First-principles data

crystal  space group  case  method  remark  result
triclinic Ca$_{3}$Ag$_{4}$Al$_{7}$  P$\bar{1}$  neutral oxygen at an interstitial site, 28-atom supercell  r2SCAN+rVV10  -  density of states within about 0.4 eV of the Fermi energy 0.347 states/eV per atom
Zr4Al  I4/m  (110) surface, 5.0 Å film  r²SCAN  -  mean nearest-neighbor separation 2.869 Å; slab thickness between the outermost nuclei 3.397 Å; minimum atomic pair distance r$_{min}$ 2.861 Å
orthorhombic ordered Mg$_{0.25}$Cd$_{0.25}$Zn$_{0.5}$O  Cmmm  -  HSE06  -  theoretical widest DOS gap near the Fermi level E$_{F}$ 2.602 eV; theoretical HOMO-LUMO gap 2.602 eV
hexagonal LaZnSi  P6$_{3}$/mmc  neutral zinc vacancy, 24-atom cell, μ$_{i}$ = μ$_{i}$(pure element)  PET-MAD-S 1.6 (machine-learned potential)  -  formation energy E$_{f}$ 1.07 eV
monoclinic Cu$_{2}$HfSe$_{3}$(110) surface  C2/m  3.7 Å thick  HSE06  -  E$_{vac}$ − E$_{CBM}$ 4.11 eV
corundum-type titanium sesquioxide  -  silicon replacing oxygen, 1/24 substitution  r²SCAN  -  ΔE$_{sub}$ 9.38 eV
rhombohedral Pd$_{3}$Te$_{4}$(10$\bar{1}$1) surface  R$\bar{3}$m  10.5 Å thick  LDA  -  workfunction 4.88 eV
trigonal MgBe$_{2}$P$_{2}$(11$\bar{2}$0) surface  P$\bar{3}$m1  9.1 Å thick  PBEsol  -  surface energy γ 1.02 J/m2
B2 PdIn  -  antimony replacing indium, 1/16 substitution  r²SCAN  -  density of states within about 0.4 eV of the Fermi energy 0.310 states/eV per atom
2H-molybdenum ditelluride  -  vanadium replacing molybdenum, 1/8 substitution  r2SCAN+rVV10  doubtful: the moment doesn't fit the electron count, so bands are partly filled on this k-mesh  total magnetic moment per cell 0.896 μ_B; maximum spin magnetic moment on a single atom 0.881 μ_B
monoclinic Cu$_{2}$SnSSe$_{2}$  Cm  nitrogen replacing sulfur, 1/6 substitution  r²SCAN  -  theoretical HOMO-LUMO gap 0.000 eV
lutetium cobaltite perovskite(100) surface  -  8.1 Å thick  PBEsol  -  surface energy γ 1.71 J/m2